Formula & System & Functional & Remark & Desorption energy of the gas-phase product [eV] \\
\hline
Si(100)-(2×1), with one NH2 and one H on each dimer, and every NH2 on the same side of the row & etch step (*Si)2(*SiH)Si(NH2) + HF(g) + H2O(g) → (*Si)(*SiH)SiF(NH2) + *SiH + H2O(g) (HF breaking the Si-Si back bond, with H2O as the proton's relay), 1.18 nm² cell & RPBE//r2SCAN+rVV10 & not checked against measurements; a better way to the gas may need less & -0.03 \\
α-cristobalite SiO2(101) with 4.9 NH2 per nm² & etch step (*O)3Si(NH2) + HF(g) + NH3(g) → (*O)2SiF(NH2) + *OH + NH3(g) (HF breaking the Si-O back bond, with NH3 as the proton's relay), 1.63 nm² cell & r2SCAN+rVV10 & not checked against measurements; a better way to the gas may need less; the surface is metastable, as it has a lower form & 0.46 \\